1. B4 Ca1 Hf1 Ru6 [Pmmm, #47]: r2SCAN ρ 9.37 g/cm^3, decomposition energy ΔEd (compound minus competing phases) 65 meV/atom, E_coh 6.33 eV atom⁻¹, DOS(EF) 0.58 per eV per atom
2. Ac1 Ga2 [P6/mmm, #191]: r²SCAN+rVV10 formation energy per atom -0.77 eV atom⁻¹
3. K1 Li2 P2 Th1 [R-3m, #166]: r2SCAN formation energy per atom -0.98 eV atom⁻¹
4. LiAuSn [P63/mmc]: r2SCAN total magnetic moment per atom 0.00 μB per atom
5. AgSeF5 [P4]: HSE06 calculated band gap Eg 4.18 eV
6. Hg2 Sn2 Sr1 [C2/m, #12]: r2SCAN total magnetic moment per atom 0.00 μB per atom
7. silver tantalate (AgTaO3) [R-3c, #167], temperature: 300: Boltzmann equation in PET-MAD, on a structure that the potential relaxed and DFT didn't Tr(κL)/3 at 300 K (BTE, ML interatomic potential) 6.67 W/mK, maximum directional lattice thermal conductivity κ_lat at T = 300 K (BTE with MLIP force constants) 7.27 W/mK, min. principal κL (300 K, BTE, MLIP) 6.38 W/mK, max-to-min anisotropy ratio of the phonon thermal conductivity at 300 K from BTE calculations with a machine-learned force field 1.14, isotopically pure mean κL at 300 K (MLIP, BTE) 6.69 W/mK, mode-averaged relative phonon linewidth ⟨Γ/ω⟩ (MLFF + BTE, 300 K) 3.4 %
8. NiS2 [P-4m2]: r²SCAN, for the best-conducting or the mean polarisation energy of the lowest-lying plasmon mode for the most conducting or the mean polarization 4.44 eV
9. F1 O6 P2 Y1 [I212121, #24]: r2SCAN (remark: without LO-TO splitting) highest optical phonon frequency at Γ 1318 cm⁻¹
10. K2GeO3 [Cmc21]: r2SCAN electron effective mass for density of states calculations 0.473 mₑ, minimum directional electron effective mass 0.461 mₑ, electron effective mass in the heaviest direction 0.499 mₑ, min[E_CB2(k) − E_CB1(k)] for k near the CBM 2.89 eV, hole DOS mass 14.10 mₑ, hole effective mass in the lightest direction 15.093 mₑ
11. As1 Sn1 Tl1 [P3m1, #156]: r2SCAN ρ 7.64 g/cm^3, decomposition energy ΔEd (compound minus competing phases) 13 meV/atom, E_coh 2.79 eV atom⁻¹, DOS(EF) 0.27 per eV per atom
12. I1 Mn1 O6 Tl1 [P312, #149]: r²SCAN+U largest local moment 2.63 μ_B, magnetisation μ0M 0.00 T, energy advantage of parallel spin alignment over the best alternative arrangement -2 meV per magnetic atom
13. zircon-type holmium orthovanadate: r2SCAN (remark: 4f moments left out) total magnetic moment per atom 0.00 μB per atom
14. K1 S4 Sb1 Sr2 [Cm, #8]: r²SCAN+rVV10 cell volume per atom 27.8 Å^3/atom
15. Mg4Cd2In2Te [P-3m1]: r2SCAN total magnetic moment per atom 0.00 μB per atom
16. CuSbTe2 [P3m1]: HSE06, of the electrons alone, at long wavelengths optical birefringence 1.343, refr. index 5.040
17. I1 In1 S4 Sb2 [C2/m, #12]: r²SCAN+rVV10 formation energy per atom -0.46 eV atom⁻¹
18. thorium diantimonide (ThSb2) [P4/nmm, #129]: r2SCAN total magnetic moment per atom 0.00 μB per atom
19. Cl3 Sc2 Se3 Y1 [P-1, #2]: r²SCAN+rVV10 electron effective mass for density of states calculations 3.46 mₑ, minimum directional electron effective mass 1.45 mₑ, electron effective mass in the heaviest direction 2.69 mₑ, energy separation to the next conduction band at the CBM 0.03 eV, hole DOS mass 1.49 mₑ, hole effective mass in the lightest direction 0.32 mₑ
20. Cu2 H1 Pt2 [Fd-3m, #227]: r2SCAN total magnetic moment per atom 0.00 μB per atom
21. Ga2 Hf1 Se4 [P-3m1, #164]: HSE06 calculated band gap Eg 0.88 eV
22. Cl4 Rb1 [I41/amd, #141]: r²SCAN+rVV10 ρ 2.59 g/cm^3, decomposition energy ΔEd (compound minus competing phases) 252 meV/atom, E_coh 2.04 eV atom⁻¹, DOS(EF) 0.33 per eV per atom
23. Br3 K1 Mg1 [P63/mmc, #194]: r²SCAN+rVV10 (remark: without LO-TO splitting) highest optical phonon frequency at Γ 346 cm⁻¹
24. Be2 La2 Mg1 Si4 [Cmmm, #65]: PBEsol formation energy per atom -0.32 eV atom⁻¹